Calculated properties

DFT-r2SCAN gives In₄Ag₂Ca₃ (C2/m, #12) a σ_abs/V for a small spherical nanoparticle in water at λ = 400–700 nm of 22 μm²/μm³ and a σ_abs/V for a small spherical nanoparticle in water at λ = 700–1350 nm of 4.7 μm²/μm³. DFT-r2SCAN gives Rb7Au5H2 (Immm) a σ_abs/V for a small spherical nanoparticle in water at λ = 400–700 nm of 4.2 μm²/μm³ and a σ_abs/V for a small spherical nanoparticle in water at λ = 700–1350 nm of 26 μm²/μm³. DFT-r2SCAN gives YScP (I4/mmm) a σ_abs/V for a small spherical nanoparticle in water at λ = 400–700 nm of 15 μm²/μm³ and a σ_abs/V for a small spherical nanoparticle in water at λ = 700–1350 nm of 8.5 μm²/μm³. DFT-r2SCAN predicts that HfScPTe (R3m, #160) has a σ_abs/V for a small spherical nanoparticle in water at λ = 400–700 nm of 15 μm²/μm³ and a σ_abs/V for a small spherical nanoparticle in water at λ = 700–1350 nm of 6.9 μm²/μm³. DFT-r2SCAN predicts that SrB₆ (Pm3̄m, #221) has a σ_abs/V for a small spherical nanoparticle in water at λ = 400–700 nm of 3.5 μm²/μm³ and a σ_abs/V for a small spherical nanoparticle in water at λ = 700–1350 nm of 0.03 μm²/μm³. DFT-r2SCAN gives Zn₃Ni₂Si (Fd3̄m, #227) a σ_abs/V for a small spherical nanoparticle in water at λ = 400–700 nm of 13 μm²/μm³ and a σ_abs/V for a small spherical nanoparticle in water at λ = 700–1350 nm of 5.1 μm²/μm³. DFT-r2SCAN predicts that VRh2Pt (Amm2) has a σ_abs/V for a small spherical nanoparticle in water at λ = 400–700 nm of 5.8 μm²/μm³ and a σ_abs/V for a small spherical nanoparticle in water at λ = 700–1350 nm of 2.1 μm²/μm³. DFT-r2SCAN gives AlGa₂Ni₄Zr (R3̄m, #166) a σ_abs/V for a small spherical nanoparticle in water at λ = 400–700 nm of 22 μm²/μm³ and a σ_abs/V for a small spherical nanoparticle in water at λ = 700–1350 nm of 6.3 μm²/μm³. DFT-r2SCAN gives InV₄GeC₂ (P6̄m2, #187) a σ_abs/V for a small spherical nanoparticle in water at λ = 400–700 nm of 13 μm²/μm³ and a σ_abs/V for a small spherical nanoparticle in water at λ = 700–1350 nm of 5.8 μm²/μm³. r2SCAN+rVV10 predicts that TaTeS (P2₁/m, #11) has a σ_abs/V for a small spherical nanoparticle in water at λ = 400–700 nm of 14 μm²/μm³ and a σ_abs/V for a small spherical nanoparticle in water at λ = 700–1350 nm of 6.9 μm²/μm³. DFT-r2SCAN gives GaInIr (P6̄2m, #189) a σ_abs/V for a small spherical nanoparticle in water at λ = 400–700 nm of 18 μm²/μm³ and a σ_abs/V for a small spherical nanoparticle in water at λ = 700–1350 nm of 3.6 μm²/μm³. DFT-r2SCAN gives YPt7Sn2Ge2 (I4/mmm) a σ_abs/V for a small spherical nanoparticle in water at λ = 400–700 nm of 14 μm²/μm³ and a σ_abs/V for a small spherical nanoparticle in water at λ = 700–1350 nm of 5.4 μm²/μm³. DFT-r2SCAN predicts that Ni₂Ta₃Si (Fd3̄m, #227) has a σ_abs/V for a small spherical nanoparticle in water at λ = 400–700 nm of 13 μm²/μm³ and a σ_abs/V for a small spherical nanoparticle in water at λ = 700–1350 nm of 4.2 μm²/μm³. r2SCAN+rVV10 predicts that Au₂Ba₂SbAs (P6̄m2, #187) has a σ_abs/V for a small spherical nanoparticle in water at λ = 400–700 nm of 14 μm²/μm³ and a σ_abs/V for a small spherical nanoparticle in water at λ = 700–1350 nm of 2.4 μm²/μm³. DFT-r2SCAN gives FeRhPt2 (Cmmm) a σ_abs/V for a small spherical nanoparticle in water at λ = 400–700 nm of 11 μm²/μm³ and a σ_abs/V for a small spherical nanoparticle in water at λ = 700–1350 nm of 3.1 μm²/μm³. DFT-r2SCAN predicts that Ag3Al4 (I4mm) has a σ_abs/V for a small spherical nanoparticle in water at λ = 400–700 nm of 6.9 μm²/μm³ and a σ_abs/V for a small spherical nanoparticle in water at λ = 700–1350 nm of 2.2 μm²/μm³. DFT-r2SCAN predicts that PdMg₃Sc₃Ge₂ (P6̄2m, #189) has a σ_abs/V for a small spherical nanoparticle in water at λ = 400–700 nm of 15 μm²/μm³ and a σ_abs/V for a small spherical nanoparticle in water at λ = 700–1350 nm of 5.3 μm²/μm³. DFT-r2SCAN gives Ni₄Co₃Cr (I4/mmm, #139) a σ_abs/V for a small spherical nanoparticle in water at λ = 400–700 nm of 10 μm²/μm³ and a σ_abs/V for a small spherical nanoparticle in water at λ = 700–1350 nm of 2.8 μm²/μm³. DFT-r2SCAN predicts that AgCu₂La₃ (P3̄m1, #164) has a σ_abs/V for a small spherical nanoparticle in water at λ = 400–700 nm of 24 μm²/μm³ and a σ_abs/V for a small spherical nanoparticle in water at λ = 700–1350 nm of 7.7 μm²/μm³. DFT-r2SCAN predicts that Sn₃Al₃La₂ (Pmmm, #47) has a σ_abs/V for a small spherical nanoparticle in water at λ = 400–700 nm of 14 μm²/μm³ and a σ_abs/V for a small spherical nanoparticle in water at λ = 700–1350 nm of 3.0 μm²/μm³. DFT-r2SCAN predicts that Lu3Cu3Ga8 (Immm) has a σ_abs/V for a small spherical nanoparticle in water at λ = 400–700 nm of 10 μm²/μm³ and a σ_abs/V for a small spherical nanoparticle in water at λ = 700–1350 nm of 3.6 μm²/μm³. DFT-r2SCAN predicts that CuPd₂Zr₃ (P4/mmm, #123) has a σ_abs/V for a small spherical nanoparticle in water at λ = 400–700 nm of 28 μm²/μm³ and a σ_abs/V for a small spherical nanoparticle in water at λ = 700–1350 nm of 4.2 μm²/μm³. DFT-r2SCAN predicts that AlMn₄Zr (F4̄3m, #216) has a σ_abs/V for a small spherical nanoparticle in water at λ = 400–700 nm of 14 μm²/μm³ and a σ_abs/V for a small spherical nanoparticle in water at λ = 700–1350 nm of 3.5 μm²/μm³. DFT-r2SCAN gives CuPSe (Pnma) a σ_abs/V for a small spherical nanoparticle in water at λ = 400–700 nm of 9.8 μm²/μm³ and a σ_abs/V for a small spherical nanoparticle in water at λ = 700–1350 nm of 5.5 μm²/μm³. DFT-r2SCAN gives Fe₂NbB₄ (Immm, #71) a σ_abs/V for a small spherical nanoparticle in water at λ = 400–700 nm of 13 μm²/μm³ and a σ_abs/V for a small spherical nanoparticle in water at λ = 700–1350 nm of 4.9 μm²/μm³. DFT-r2SCAN gives Ga₃Pd₄Ca₂ (Cmce, #64) a σ_abs/V for a small spherical nanoparticle in water at λ = 400–700 nm of 25 μm²/μm³ and a σ_abs/V for a small spherical nanoparticle in water at λ = 700–1350 nm of 4.7 μm²/μm³. DFT-r2SCAN gives Sn₄Cu (P4/mmm, #123) a σ_abs/V for a small spherical nanoparticle in water at λ = 400–700 nm of 7.7 μm²/μm³ and a σ_abs/V for a small spherical nanoparticle in water at λ = 700–1350 nm of 1.4 μm²/μm³. DFT-r2SCAN gives Co₂MnMo (P4/mmm, #123) a σ_abs/V for a small spherical nanoparticle in water at λ = 400–700 nm of 8.5 μm²/μm³ and a σ_abs/V for a small spherical nanoparticle in water at λ = 700–1350 nm of 4.7 μm²/μm³. DFT-r2SCAN predicts that Cu₂ScLa (P4/mmm, #123) has a σ_abs/V for a small spherical nanoparticle in water at λ = 400–700 nm of 21 μm²/μm³ and a σ_abs/V for a small spherical nanoparticle in water at λ = 700–1350 nm of 7.1 μm²/μm³. DFT-r2SCAN gives Sc2Pd2Au (C2/c) a σ_abs/V for a small spherical nanoparticle in water at λ = 400–700 nm of 17 μm²/μm³ and a σ_abs/V for a small spherical nanoparticle in water at λ = 700–1350 nm of 6.4 μm²/μm³. DFT-r2SCAN gives RuV₂ (C2/m, #12) a σ_abs/V for a small spherical nanoparticle in water at λ = 400–700 nm of 8.0 μm²/μm³ and a σ_abs/V for a small spherical nanoparticle in water at λ = 700–1350 nm of 3.5 μm²/μm³. DFT-r2SCAN gives In₂Co (P4/mmm, #123) a σ_abs/V for a small spherical nanoparticle in water at λ = 400–700 nm of 13 μm²/μm³ and a σ_abs/V for a small spherical nanoparticle in water at λ = 700–1350 nm of 4.1 μm²/μm³.